Computed values

Compound & Space group & System & Theory & Remark & Result \\
\hline
Pt2Ni & I4/mmm & (001) surface, 11.0 Å film & HSEsol & doubtful: it includes the strain energy of another functional's geometry & γ$_{surf}$ 2.05 J/m2 \\
Al$_4$Cu$_3$ & R3m & (11$\bar{2}$0) surface plane, 4.1 Å thick layer & DFT-LDA & doubtful: the cells may differ in a second way, such as a distortion that only some of them made, so their differences needn't come from the stated change & workfunction 4.60 eV \\
RuAsSe & P2$_1$/c & - & DFT (PBEsol) & - & cell volume per atom 17.3 Å³ per atom \\
LiBr & - & (11-20) film, about 8 Å thick & PBEsol+D3(BJ) & - & CBM depth below vacuum 2.16 eV \\
Cr3N & P312 & neutral Cr-on-N antisite, 24-atom cell & MS1 & - & near-Fermi-level density of states (DOS, window half-width ≈ 0.4 eV) 0.848 states/eV per atom \\
Pt$_3$V$_2$ & I4/mmm & (110) surface plane, 5.7 Å thick layer & hybrid DFT (HSE06) & - & workfunction 4.94 eV \\
HgCd$_3$Se$_4$ & Pm & point defect V$_{Se}^{0}$ (site 3 of 4), 32-atom supercell & r2SCAN+D4 & - & theoretical maximum gap around the Fermi energy 1.357 eV; theoretical energy gap between occupied and unoccupied states 1.357 eV \\
Al$_4$In$_2$As$_3$Sb$_3$ & P3m1 & point defect P$_{As}$ (site 1 of 3), 1-in-9 replacement & DFT (r2SCAN) & - & lattice parameter a 4.275 Å; lattice constant c 21.04 Å; average distance from the dopant site to its 4 nearest neighbors 2.524 Å; atomic volume change ΔΩ/Ω$_0$ -0.548 % \\